With transition-state theory on r2SCAN+rVV10, we obtain for isopropoxodimethylaluminium adsorbed on a full inhibitor layer of (dimethylamino)trimethylsilane (bound by SiMe3(NMe2) → SiC5H14N* + ½ H2; 2.0 per nm²) on bare W(110) (1.48 nm² cell) (remark: not checked against measurements; with estimated vibrations) an activation energy for molecular desorption from the Arrhenius equation at 250 °C of 0.47 eV, a log₁₀ of the Arrhenius prefactor for desorption of the intact molecule, in s⁻¹, at 250 °C of 17.6, a decadic logarithm of the molecular desorption rate constant in s⁻¹ at 150 °C of 11.9 and a decadic logarithm of the molecular desorption rate constant in s⁻¹ at 250 °C of 13.0.